r2SCAN predicts that Rh2InSi (Pnma) has a formation energy from the elements of -0.58 eV atom⁻¹.